Computed values

SnPtS4 (P3m1) / PET-OMat-S+D3(BJ) (machine-learned potential) / bulk modulus B: 46 GPa
TaW₃Mo₃ (No. 8) / EAM (force field) / G_H: 127.2 GPa / Hill Young's modulus E_H: 330.4 GPa